First-principles data

a-TiO2 (4.1 OH/nm²), reaction [C2H3O2]* + Ru(tmm)(CO)3 → [C2H3O2]Ru(tmm)(CO)2* + CO (Ru(tmm)(CO)3 = tricarbonyl(trimethylenemethane)ruthenium) at a full inhibitor layer of acetic acid (bound by AcOH + OH* → C2H3O2* + H2O; 4.1 per nm²), supercell area of 1.46 nm² by ωB97M-V//r²SCAN+rVV10 (remark: not checked against measurements; its electronic state is in doubt; one patch of a glass that a learned potential made) => energy change of reaction from isolated reactants to adsorbed products 0.40 eV, net reaction energy with reactants and products at infinite separation 0.68 eV
elementary step Rh(CH3)(PF3)2* + H* → Rh(PF3)2* + CH4* on Rh(211) by optB88-vdW//rev-vdW-DF2 (remark: this method puts whole depositions too far uphill) => reaction energy relative to isolated adsorbed species, without coadsorbate interactions -0.59 eV
dissociation of adsorbed MoOCl3 into adsorbed MoCl3 and O on Mo/Si-terminated tetragonal MoSi2(110) by optB88-vdW//rev-vdW-DF2 (remark: this method puts whole depositions too far uphill) => reaction energy relative to isolated adsorbed species, without coadsorbate interactions 0.29 eV
*CHCC → *CCC + *H on NbSi2(10-12) (Si-terminated) by r²SCAN+rVV10//rev-vdW-DF2 (remark: not checked against measurements; the surface itself rearranges) => reaction energy relative to isolated adsorbed species, without coadsorbate interactions 0.16 eV
bare tungsten(110), reaction Hf(NO3)4 → HfN3O10* + O* + NO* (in which further bonds part too), supercell area of 1.13 nm² by RPBE//r²SCAN+rVV10 (remark: not checked against measurements; other bonds change too) => energy change of reaction from isolated reactants to adsorbed products -7.60 eV
Al(111) with 3.6 F per nm² on its terrace, etch step *AlF + *F → AlF2(g) (the Al is an adatom, and takes F from the terrace), 1.10 nm² cell by RPBE//r²SCAN+rVV10 (remark: not checked against measurements) => E_rxn to the adsorbed product state -0.58 eV
Si-H-terminated α-cristobalite SiO2(101) (4.9 groups/nm²), reaction HfCl4 → HfCl3* + Cl* (opening one of the surface's Si-O bonds), supercell area of 1.63 nm² by r²SCAN+rVV10 (remark: not checked against measurements) => energy change of reaction from isolated reactants to adsorbed products 0.64 eV
otherwise clean Si(001)-2×1 with one C atom at the nearest like top-layer site not bonded to the site, reaction GeH3* → GeH2* + H* (decomposition of an adsorbed fragment; the group's H moves to a surface Si atom that is three or more bonds from its site, and its Ge atom bonds to a surface Si atom that is bonded to its site) at the two atoms of one dimer (Si-GeH3 and Si-H), surface supercell of 2.36 nm² by RPBE//r²SCAN+rVV10 (remark: not checked against measurements; a bare dimer is flat rather than buckled in some state) => reaction energy 0.44 eV, ΔE_r to the product at the lowest-energy site found -0.77 eV
a-Si3N4 with 4.3 NH2/nm² and 4.3 NH/nm², reaction [C8H17O3P]H* + MoCl5 → [C8H17O3P]MoCl4* + HCl at a full inhibitor layer of octylphosphonic acid (bound by OctPO3H2 + NH2* → PC8H18O3* + NH3; 4.3 per nm²), less one molecule per cell,, supercell area of 1.16 nm² by rev-vdW-DF2//r²SCAN+rVV10 (remark: not checked against measurements; a chelated product may be lower; its edge-sharing tetrahedra may be unusually reactive; one patch of a glass that a learned potential made; the reference layer relaxed to a lower form; the separated products may be too high; the slab has a lower form) => net reaction energy with reactants and products at infinite separation 0.73 eV
the reaction Al(CH2CHCH2)(CH3)2* → Al(CH2CHCH2)(CH3)* + CH3* on Al/Co-terminated CoAl(110) by RPBE//rev-vdW-DF2 (remark: this method puts whole depositions too far uphill; a bond is so stretched that an adsorbate may be little more than its pieces) => reaction energy relative to isolated adsorbed species, without coadsorbate interactions -0.33 eV
TiSi(210) surface reaction SiBr2* → SiBr* + Br* (Si-terminated slab, cell edges b < c < a) by RPBE//rev-vdW-DF2 (remark: not checked against measurements) => reaction energy relative to isolated adsorbed species, without coadsorbate interactions -0.04 eV
the reaction cyclo[C(O)CH2CHCHCHCHCHCH]* → cyclo[C(O)CHCHCHCHCHCHCH]* + H* on Cu(111) by r²SCAN+rVV10//rev-vdW-DF2 (remark: not checked against measurements) => reaction energy relative to isolated adsorbed species, without coadsorbate interactions -0.01 eV
bare ruthenium(0001), reaction [C5H6O2]H* + Hf(NEtMe)4 → [C5H6O2]Hf(NEtMe)3* + HNEtMe (Hf(NEtMe)4 = tetrakis(ethylmethylamido)hafnium) at a full inhibitor layer of acetylacetone (enol) (bound by Hacac → C5H7O2* + ½ H2; 2.5 per nm²), supercell area of 1.57 nm² by rev-vdW-DF2//r²SCAN+rVV10 (remark: not checked against measurements) => energy change of reaction from isolated reactants to adsorbed products -1.29 eV, net reaction energy with reactants and products at infinite separation -0.68 eV
conversion of adsorbed CNH2 to adsorbed NH2 plus an adsorbed C atom on the (131) surface of C54-type TiSi2 (Si/Ti-terminated, a < b < c) by RPBE//rev-vdW-DF2 (remark: not checked against measurements; the surface itself rearranges) => reaction energy relative to isolated adsorbed species, without coadsorbate interactions -0.08 eV
the reaction H2* + Cl* → HCl* + H* on Co(0001) by r²SCAN+rVV10//rev-vdW-DF2 (remark: not checked against measurements) => reaction energy relative to isolated adsorbed species, without coadsorbate interactions 1.16 eV
transfer of one chlorine atom from SiH2Cl2* to the surface, leaving SiH2Cl*, on Co/Si-terminated CoSi(100) at an initial coverage of 20.5 Co* per nm², A = 1.17 nm² by r²SCAN+rVV10//rev-vdW-DF2 (remark: not checked against measurements; the energy of spin polarization is rev-vdW-DF2's; it may split as it lands; an adsorbed state may be short-lived; the slab's lower magnetic state isn't used) => reaction energy relative to isolated adsorbed species, without coadsorbate interactions -2.86 eV
amorphous InGaZnO4, reaction Ga-O + HF → Ga-F + H-O of one molecule with one Ga-O bond, at one 1.84 Å bond picked for a low transition state, with the attacked Ga bonded to 4 O, and the leaving O to 3 Ga at angles of 114° and 152° to the bond by PBE0-D3(BJ) on r²SCAN+rVV10 geometries (remark: the same calculation in r2SCAN+rVV10 missed its lab check on reaction energies; a learned potential made the glass; other bonds change too; the search is unsure in glasses with a metal; the molecule falls apart with no barrier; the attacked bond doesn't fully break) => energy of reaction from the separated gas molecule and glass, negative when energetically favored -0.68 eV
H-terminated Ge(001)-(2×1), reaction H* + H* → H2(g) (recombinative desorption) at the two atoms of one dimer (Ge-H and Sn-H), surface supercell of 2.56 nm² by r²SCAN+rVV10 (remark: not checked against measurements; the surface rearranged as it relaxed) => E_rxn to fully separated products 1.03 eV, reaction energy ΔE before by-product desorption, products adsorbed 0.97 eV, energy needed to release the adsorbed product into the gas phase 0.06 eV
reaction Mo((CH3)3CN)2Cl* → Mo((CH3)3CN)Cl* + (CH3)3CN* on Mo(110) by RPBE//rev-vdW-DF2 (remark: this method puts whole depositions too far uphill) => reaction energy relative to isolated adsorbed species, without coadsorbate interactions -1.18 eV
clean Si(001)-2×1, with its top layer of Ge, reaction Bi (second layer) + Ge (top layer) → Bi (top layer) + Ge (second layer) (direct exchange between the top two layers; the two bonded atoms swap places directly, with no adatom or vacancy to help), 2.36 nm² cell by r²SCAN+rVV10 (remark: not checked against measurements) => reaction energy -1.16 eV
reaction ring-C6* → chain-C6* on Al/Sc-terminated Al3Sc(111), chain-C6: a chain of bare carbon atoms, ring-C6: a ring of bare carbon atoms by optB88-vdW//rev-vdW-DF2 (remark: not checked against measurements) => reaction energy relative to isolated adsorbed species, without coadsorbate interactions 0.72 eV
splitting of chemisorbed Ir(CH2CHCCH2) into a iridium adatom and adsorbed CH2CHCCH2 on Ir(211) by optB88-vdW//rev-vdW-DF2 (remark: this method puts whole depositions too far uphill) => reaction energy relative to isolated adsorbed species, without coadsorbate interactions 0.02 eV
AlCl* + H* → Al* + HCl* on the Al-terminated Al3Ta(110) surface by optB88-vdW//rev-vdW-DF2 (remark: this method puts whole depositions too far uphill) => reaction energy relative to isolated adsorbed species, without coadsorbate interactions 1.08 eV
the reaction cyclo[CH2CH2CH2CHCH2CH2CHCH]* → cod* + H* on Si-terminated PtSi(011) (axes b < a < c), cod: 1,5-cyclooctadiene by optB88-vdW//rev-vdW-DF2 (remark: not checked against measurements) => reaction energy relative to isolated adsorbed species, without coadsorbate interactions 0.13 eV
Si(100)-(2×1):H with one H on each dimer atom, etch step (*Si)2(*SiH)SiCl + HCl(g) → (*Si)2SiCl2 + *SiH2 (HCl breaking the Si-Si dimer bond), cell area 1.18 nm² by RPBE//r²SCAN+rVV10 (remark: not checked against measurements) => energy of the product relative to the separated reactants 0.04 eV
*SiClF3 → *SiF3 + *Cl on CoSi2(111) (Si-terminated) by RPBE//rev-vdW-DF2 (remark: not checked against measurements) => reaction energy relative to isolated adsorbed species, without coadsorbate interactions -0.36 eV
the reaction Ni(acac)* + H* → Ni* + Hacac* on Si-terminated NiSi2(111), Hacac: acetylacetone (enol), acac: acetylacetonate by RPBE//rev-vdW-DF2 (remark: this method puts whole depositions too far uphill) => reaction energy relative to isolated adsorbed species, without coadsorbate interactions 0.39 eV
a-MoO3 with 4.1 OH/nm² (Mo native oxide model), reaction MoO2Br2 → MoO2Br* + Br*, supercell area of 1.46 nm² by rev-vdW-DF2//r²SCAN+rVV10 (remark: not checked against measurements; one patch of a glass that a learned potential made) => energy change of reaction from isolated reactants to adsorbed products -0.53 eV
the reaction CH4* → CH3* + H* on Al-terminated γ-TiAl(110) by r²SCAN+rVV10//rev-vdW-DF2 (remark: not checked against measurements; the slab's lower magnetic state isn't used) => reaction energy relative to isolated adsorbed species, without coadsorbate interactions 0.13 eV
surface reaction TiF2* + H* → TiF* + HF* on the Al-terminated Al3Ti(110) surface by optB88-vdW//rev-vdW-DF2 (remark: this method puts whole depositions too far uphill) => reaction energy relative to isolated adsorbed species, without coadsorbate interactions 2.19 eV
*Al(C2H5)F2 → *Al(C2H5)F + *F on RuAl(100) (Al-terminated) by r²SCAN+rVV10//rev-vdW-DF2 (remark: this method puts whole depositions too far uphill) => reaction energy relative to isolated adsorbed species, without coadsorbate interactions 1.03 eV
clean Ge(001)-2×1, reaction N (adatom) + Ge (top layer) → N (top layer) + Ge (adatom) (an adatom's exchange into the top layer), 2.56 nm² cell by rev-vdW-DF2//r²SCAN+rVV10 (remark: not checked against measurements; its electronic state is in doubt) => ΔE_r to the product at the lowest-energy site found -0.20 eV